Computed values

formula, symmetry, system, theory, mean density of states in a window of roughly ±0.2 eV centred on E_F [states/eV per atom]
Nb2S5, P2/m, at 4 GPa, PBE, 0.530